{"compound": "TlYS2", "space_group": "R-3m", "method": "PBEsol", "static k value": 23}
{"compound": "orthorhombic-II hafnium dioxide", "system": "-2% strain applied along the [010] axis", "method": "PBEsol", "static k value": 25, "observed": "HfO2 (phase not stated): static permittivity = 25 (gate dielectric)"}
{"compound": "LaFeGe", "space_group": "I41md", "method": "optB86b-vdW", "remark": "not the ground state; doubtful: it includes the strain energy of another functional's geometry", "formation energy per atom [eV atom⁻¹]": -0.4}
{"compound": "AgI (silver(I) iodide)", "space_group": "P-3m1", "method": "HSE06+D3", "theoretical density [g/cm³]": 5.810, "average distance from each atom to its closest neighbor [Å]": 2.866, "unit-cell parameter a [Å]": 4.556, "c [Å]": 7.465, "⟨d_NN⟩ (Ag site, 7-fold coordination) [Å]": 3.001, "observed": "AgI (β, wurtzite, P63mc): density = 5.67 g/cm³"}
{"compound": "Pd2K4S5O", "space_group": "Cm", "method": "optPBE-vdW", "volume per atom [Å³ per atom]": 22}
{"compound": "AgNi3Co2", "space_group": "P4/mmm", "system": "(001) in-plane biaxial strain of -1.5%", "method": "EAM (force field)", "wavenumber of the lowest-lying optical phonon at the Brillouin zone centre (negative if imaginary) [cm-1]": 70.66}
{"compound": "AuTi2", "space_group": "I4/mmm", "method": "HSE06", "bulk modulus [GPa]": 151}
{"compound": "AlNiCoNb", "space_group": "F-43m", "system": "-1% strain applied along the [111] axis", "method": "WC", "net magnetic moment μ [Bohr magnetons per atom]": 0.2}
{"compound": "ordered Ba0.5Sr0.5TiO3", "space_group": "Fm-3m", "method": "r2SCAN+D3(BJ)-ATM", "highest Γ-point phonon frequency of the simulation cell [cm-1]": 800.2}
{"compound": "Cu3K3P2", "space_group": "R-3m", "system": "under 1 GPa pressure", "method": "DD-PBE0", "calculated lowest direct band-gap energy E_dir [eV]": 2.174}
{"compound": "Zn2AuPtSr2Si4", "space_group": "C222", "method": "LDA", "electronic density of states near the Fermi level (within about 0.4 eV) [states/eV per atom]": 0.285}
{"compound": "Ti3Mg5", "space_group": "I4/mmm", "method": "vdW-DF2", "electronic density of states near the Fermi level (within about 0.2 eV) [states/eV per atom]": 1.397}
{"compound": "SnCuTi2", "space_group": "P4/mmm", "method": "PBEsol", "ρ_0λ averaged over transport directions [10⁻¹⁶ Ω m²]": 9.129, "in-plane ρ_0 × λ (⊥ c) [10⁻¹⁶ Ω m²]": 7.964, "ρλ along the c-axis [10⁻¹⁶ Ω m²]": 12.90, "polycrystalline Poisson's ratio ν (Hill average)": 0.315, "polycrystalline longitudinal elastic wave velocity v_l [km s⁻¹]": 5.309, "polycrystalline shear wave velocity [km s⁻¹]": 2.760}
{"compound": "TcCsRb2O4", "space_group": "I-4", "method": "r2SCAN+D3(BJ)", "remark": "without LO-TO splitting", "highest Γ-point phonon frequency [cm-1]": 803}
{"compound": "Mg3STe2", "space_group": "P-3m1", "system": "-1% biaxial strain in the (10-10) plane", "method": "PET-OMAD-S+D3(BJ) (machine-learned potential)", "elastic strain energy [meV/atom]": 1.629, "mean in-plane normal stress in the tension-positive convention [GPa]": -1.196}
{"compound": "PdNaCsH2", "space_group": "I4mm", "system": "(001) in-plane biaxial strain of -1.5%", "method": "PBEsol", "remark": "without LO-TO splitting", "highest Γ-point phonon frequency [cm-1]": 1767}